compound, system, method, remark, result
reaction Ni(acac)2* → Ni(acac)* + acac* on Al/Ni-terminated NiAl(110) precovered with 11.0 H per nm², "1.64 nm² cell, acac: acetylacetonate", RPBE//rev-vdW-DF2, the saddle has no imaginary mode on a rigid slab; DFT didn't follow the whole path; the saddle is mainly another motion than the bond's breaking, transition-state energy referenced to the vapor-phase reactant 0.71 eV
reaction Mo(CH2CHCH2)Cp(CO)2* → Mo(cyclo[CCHCHCHCH])(CH2CHCH2)(CO)2* + H* on Mo(321) precovered with 1.8 (Cp) per nm², 1.67 nm² cell, RPBE//rev-vdW-DF2, -, transition-state energy referenced to the vapor-phase reactant -0.12 eV
reaction Ru(cod)(CO)3* → Ru(cyclo[CCH2CH2CHCHCH2CH2CH])(CO)3* + H* on Ru(0001) precovered with 7.5 NH per nm², "1.59 nm² cell, cod: 1,5-cyclooctadiene", r²SCAN+rVV10//rev-vdW-DF2, "the same calculation in rev-vdW-DF2 missed its lab check on clean surfaces' barriers; the layer has a lower arrangement that the search missed; the barrier may be too high, as the path starts above the reactants' lowest state; the saddle has no imaginary mode on a rigid slab", "transition-state energy referenced to the vapor-phase reactant -2.84 eV; E_TS(covered) − E_TS(clean), both relative to the gas phase 1.60 eV"
SiHCl3* → SiCl3* + H* on the Sc/Si-terminated ScSi(010) surface (lattice constants c < a < b), -, rev-vdW-DF2, "this method missed its lab check; the path may rise further; it probably has a faster way to split; only an estimate, as no saddle converged; a reactant or product has no intact minimum; further bonds break past the saddle", transition-state energy referenced to the vapor-phase reactant -2.88 eV
HCN* → CH* + N* on Ir(111) with 3.9 × 10¹⁴ N atoms/cm² present beforehand, 1.03 nm² cell, RPBE//rev-vdW-DF2, "the barrier may be too high, as the path starts above the reactants' lowest state; the layer rearranges into a higher form than its reference, and a lower one may exist; any barrier to entering the layer is left out", transition-state energy referenced to the vapor-phase reactant 1.04 eV
reaction Rh(acac)(cod)* → Rh(CH3C(O)CHC(CH2)O)(cod)* + H* on Rh(111) precovered with 11.4 Al per nm², "1.57 nm² cell, acac: acetylacetonate, cod: 1,5-cyclooctadiene", rev-vdW-DF2, this method missed its lab check on clean surfaces' barriers; the layer has a lower arrangement that the search missed; the surface itself rearranges; the search may have missed a lower arrangement of the layer, transition-state energy referenced to the vapor-phase reactant -2.62 eV
SiH2I2(a) → SiH2I(a) + I(a) on Si-terminated Mo3Si(110) predosed to a coverage of 7.4 Br atoms/nm², 1.35 nm² cell, r²SCAN+rVV10//rev-vdW-DF2, "the same calculation in rev-vdW-DF2 missed its lab check on clean surfaces' barriers; the layer rearranges into a higher form than its reference, and a lower one may exist; any barrier to entering the layer is left out", transition-state energy referenced to the vapor-phase reactant 1.38 eV
"dissociation of adsorbed Al(CH3CH(CH2)CH3)2(Cp) into Al(CH3CH(CH2)CH3)2 and Cp, both adsorbed, on Al-terminated Ni2Al3(10-11)", -, optB88-vdW//rev-vdW-DF2, the same calculation in rev-vdW-DF2 missed its lab check, transition-state energy referenced to the vapor-phase reactant -1.91 eV